Compound & Symmetry & Case & Method & Result \\
\hline
Ti2Ni2Sn & P42/mnm & (100) surface, 13.5 Å film & GGA-PBEsol & surface energy per unit area 2.14 J m⁻² \\
triclinic ZnCd$_{2}$Te$_{3}$ & #1 & - & N12 & theoretical width of the largest electronic gap close to E$_{F}$ 0.646 eV; theoretical HOMO-LUMO gap 0.646 eV \\
MgHf2C & R3m & B substituting for C, 1 in 7 & GGA-PBEsol & ΔE$_{sub}$ 1.12 eV \\
monoclinic Pt$_{3}$Zr$_{2}$Se$_{10}$ & #12 & ultrathin sheet, 1 layer & HSEsol+SOC & ionization potential (IP) 5.66 eV \\